Calculated properties

| Compound | Case | Functional | Remark | Mean energy of the minority-spin V d level in the conduction band (above the valence band edge) [eV] | Bottom of the minority-spin V d level in the conduction band (above the valence band edge) [eV] | Top of the minority-spin V d level in the conduction band (above the valence band edge) [eV] | Fractional occupation of the conduction-band V d level in the minority spin channel [%] | Share on V of the minority-spin V d level in the conduction band [%] |
|---|---|---|---|---|---|---|---|---|
| 2H-WS2 (P63/mmc) with V on 12.5% of the W sites (2.3×10²¹ cm⁻³) | bulk layered crystal, periodic array of neutral dopants, at the undoped r2SCAN+rVV10 lattice, no spin-orbit coupling | TASK on r2SCAN+rVV10 geometries | not checked against measurements | 1.92 | 1.19 | 2.84 | 0.0 | 47 |